Computed values

[r2SCAN] a-InGaO (In:Ga = 3:1), O atom (bonded to 2 In and 2 Ga; 3.39 Å from the defect) at interstitial H (charge +1; as a hydroxyl; nearest metals Ga at 2.4 Å, In at 2.5 Å, Ga at 2.5 Å, In at 2.5 Å and In at 2.6 Å) (remark: not checked against measurements; a learned potential made the glass; the structure isn't a minimum in HSE06; without the cell's charged background, about 0.2 eV higher per unit of positive charge; with the core hole its sign may differ): initial-state ΔBE(O 1s) vs. the O mean in the defect-free film = 0.14 eV, initial-state O 1s core-level shift (CLS) from the same atom's binding energy in the pristine structure = 0.38 eV
[r2SCAN+rVV10] monoclinic HfO2(001) (aminated, bridging NH2: 3.8 nm⁻², bridging OH: 3.8 nm⁻²), reaction NH2* + aniline → NHPh* + NH3, 1.06 nm² cell (remark: the slab has a lower form): zero-point correction to the activation energy measured from the separated reactants = -0.08 eV
[rev-vdW-DF2] the reaction cyclo[CH(O)CHCHCHCH]* → (Cp)* + O* on Ru(10-11) (remark: this method missed its lab check): activation energy (Ea) relative to the adsorbed reactant state = 0.55 eV
[r2SCAN] zinc blende SiGe (space group F-43m, cubic), interstitial W atom (W_i), an ordered alloy, in its lowest form at each charge (remark: not checked against measurements): (+1/0) donor level above the valence band = 0.10 eV, pressure coefficient of the energy separation from the VBM up to the (+1/0) level = -15 meV/GPa, pressure coefficient of EC − ε(+1/0) = -3 meV/GPa
[HSE06 on r2SCAN geometries] amorphous In-Ga-Zn-O (In:Ga:Zn = 1:3:2), O atom (bonded to 2 Ga and 1 Zn; 3.20 Å from the defect) at an O vacancy holding one H (charge -1; as H on metal; the missing O was bonded to 1 In, 1 Ga and 1 Zn; nearest metals Zn at 1.8 Å, In at 2.3 Å, Ga at 2.8 Å, Zn at 3.2 Å and Ga at 3.5 Å) (remark: such values missed their lab check; a learned potential made the glass; metals trap two of the electrons, and in HSE06 such forms are almost never as stable as charge +1; includes a lasting rearrangement of the glass): C_Q(¹⁷O) = 5.56 MHz
[r2SCAN+rVV10] acetylacetone (enol) adsorbed on β-Si3N4(0001) with 6.0 NH2 and 6.0 NH per nm², coverage 0.67 per nm², intact (remark: not checked against measurements; at best metastable, as a reacted form is lower in r2SCAN+rVV10): adsorption energy, defined as E(adsorbate/surface) − E(surface) − E(free adsorbate) = -0.54 eV
[harmonic transition-state theory on rev-vdW-DF2] CH3N(CH2)CCHN(CH2)CH2_ad → CH3N(CH)CCHN(CH2)CH2_ad + H_ad on δ-Ni2Si (100) (Ni-terminated, axes b < a < c) (remark: this method missed its lab check on barriers): log₁₀ of the forward rate constant kf (s⁻¹) at 200 °C = 8.5, log₁₀ of the forward rate constant kf (s⁻¹) at 300 °C = 9.2, log₁₀ of the forward rate constant kf (s⁻¹) at 400 °C = 9.7, common logarithm of the rate constant of the back reaction in s⁻¹ per site, at 300 °C and unit coverages = 9.9
[LC-ωPBE-D3(BJ)/SMD//B3LYP-D4] the aqueous cleavage of the Ga-O bond of Ga(OH)2(H2O)-OSi(OH)3 (a cluster model of a silicate of Ga) by acid hydrolysis with H3O⁺, 3 further explicit waters, etchant at 1 mol/L, hydrolysis (remark: this method missed its lab check; the metal has fewer neighbors than in many solids, so may react far more easily than its film; the metal may hold too few waters; ωB97M-V's barriers on metals are below measured ones; forms with a further bridge, which can be much lower, were left out): largest free energy barrier at 25 °C measured from the reactants or any preceding minimum = 33.3 kJ mol⁻¹, log10 of the Eyring rate constant per bond (s⁻¹) at 25 °C and 1 M etchant = 7.0
[RPBE on rescaled r2SCAN geometries] Ti (space group P63/mmc), N trapped at a vacancy, N next to 6 Ti (remark: not checked against measurements; a site further from the vacancy may bind it more): ZPE-uncorrected E_bind(N_i–vacancy) with attraction taken as positive = -0.12 eV, trapping energy of interstitial nitrogen at the vacancy (positive if trapping is favourable, including r2SCAN zero-point energy) = -0.12 eV
[ωB97M-V/SMD//B3LYP-D4] the second intermediate in the aqueous cleavage of the Si-F bond of Si(OSiH3)3-F (a cluster model of fluorinated SiO2) by water (helped by F⁻), 3 further explicit waters, etchant at 1 mol/L, associative path; at this point: adduct: WBI(Si–F_leaving) = 0.48, partial charge on the central Si from IAO population analysis = 1.90 e, q_IAO(leaving F) = -0.65 e
[PBEsol] TiN (space group Fm-3m, cubic), ledge along [011] on the (100)-oriented surface, unreconstructed, one layer high, from the vicinal (5 -1 1) surface with terraces 7.4 Å wide, second lowest-energy edge termination in PBEsol at midway chemical potentials, whose least coordinated atom is Ti with 3 neighbours, with 0.5 fewer N atoms per period than the crystal and its terraces would have: reduction in step energy per period due to relaxation = 245 meV, number of extra broken bonds per step period relative to the terraces (2.53 Å cutoff) = 2, repeat distance along the step = 2.98 Å, h_step = 2.11 Å
[RPBE on r2SCAN+rVV10 geometries] one Ir adatom on free-standing monolayer 1H-MoS2 with one Mo replaced by Nb (remark: the same calculation in r2SCAN+rVV10 missed its lab check): E_bind at the most favourable binding site, free-atom reference, positive when bound = 3.28 eV, ETS − E_free atom for penetration through the sheet = 0.15 eV, energy change from an adatom on the pristine sheet to the most stable site = -0.83 eV, ΔETS for passing through the sheet (ref. adatom on pristine sheet) = 2.59 eV
[CCSD(T)//ωB97X-D3(BJ)] gas-phase dissociative ionization e⁻ + GaHMeCl → GaMeCl⁺ + H + 2 e⁻ (remark: not checked against measurements): 0 K thermochemical threshold energy = 10.35 eV
[LDA] polar o-Hf0.5Zr0.5O2 with 12.5% of the cations replaced by Lu and 3.12% of the O sites left vacant as compensation, stress-free, one quasi-random Hf14Zr14Lu4O62 cell, single domain, axis 1 the long one and 3 along the polarization as counted from fluorite (remark: not checked against measurements): stiffness tensor element c11 = 358 GPa, stiffness tensor element c22 = 398 GPa, stiffness tensor element c33 = 401 GPa, stiffness tensor element c23 = 142 GPa, stiffness tensor element c13 = 132 GPa, stiffness tensor element c12 = 160 GPa
[r2SCAN + T-matrix and Boltzmann transport] bixbyite In2O3, H substituting for O (H_O), charge +1, no free-carrier scattering (remark: this method missed its lab check on dopants that give free carriers; the defect's scattering is probably a little low; rough, as an atom is too loosely held to be harmonic): concentration of defects at which the phonon thermal conductivity at 300 K falls by 10% = 2.7e+19 cm⁻³, concentration of defects at which the phonon thermal conductivity at 300 K falls by 50% = 5.1e+20 cm⁻³
[r2SCAN+rVV10] hydroxylated α-cristobalite SiO2(101) with 4.9 single silanols per nm², reaction O-Si(nPr)Cl2* + H2O → O-Si(nPr)Cl(OH)* + HCl (co-reactant's ligand exchange; following O-H* + Si(nPr)Cl3 → O-Si(nPr)Cl2* + HCl; the grafted Si is bonded to one O of the surface), 1.63 nm² cell: product-state bond length of the newly formed Si–O bond = 1.63 Å, product-state bond length of the newly formed H–O bond = 0.97 Å